Within r²SCAN+rVV10, a single Fe adatom on clean ZrN(100) (remark: the program warned about an electronic state) is found to have an adatom–Zr bond length (shortest) at the lowest-barrier diffusion transition state of 2.81 Å, a height above the topmost atom of the clean surface at the saddle point of the lowest-barrier hop of 2.24 Å, a net Bader charge at the saddle point of the lowest-energy hopping path of -0.36 e and an abs(m_s) of the adatom from Hirshfeld partitioning, saddle point of the lowest-barrier hop of 3.40 μ_B.

Within GGA-PBEsol, a Sb monomer on Zr(0001) is found to have a d_min(adatom–Zr) at the lowest-energy adsorption site of 2.85 Å, an adsorption height at the most stable site, measured from the clean surface's topmost atom of 1.97 Å and a magnitude of the adatom's Hirshfeld magnetic moment (spin only) at the lowest-energy site of 0.00 μ_B.